First-principles data

compound & space group & system & theory & remark & E$_f$ [eV per atom] \\
\hline
Ge$_2$BiSbSe$_5$ & R3m & - & rev-vdW-DF2 & - & -0.27 \\
Y$_2$ZnSe$_4$ spinel & - & - & PBE & doubtful: it includes the strain energy of another functional's geometry & -1.52 \\
MoNb2N3 & C2/m & - & PBEsol & - & -0.92 \\
Bi$_2$ScAlO$_6$ & P-6m2 & - & AM05 & - & -2.18 \\
Au$_3$Na$_5$O$_4$ & I4/mmm & - & optB88-vdW & - & -1.09 \\
ordered Sn$_{0.5}$Ge$_{0.5}$ZrO$_4$ & P-4m2 & - & PBEsol & - & -2.49 \\
TaNbC & P3m1 & P3m1 order with 33% unlike pairs & PBE & doubtful: it includes the strain energy of another functional's geometry & -0.61 \\
HfSn$_2$SiO$_8$ & Pm & - & r2SCAN & - & -2.49 \\
PdCo$_3$Si$_4$ & R3 & - & MACE-MPA-0 (machine-learned potential) & - & -0.51 \\
MgCdZnTe3 & P3m1 & - & MACE-MPA-0+D3(BJ) (machine-learned potential) & - & -0.50 \\
ordered SnS$_{0.75}$Se$_{0.25}$Te & P3m1 & - & rev-vdW-DF2 & - & -0.22 \\
Sc$_3$YAl$_2$N$_6$ & Cm & - & r2SCAN & - & -1.76 \\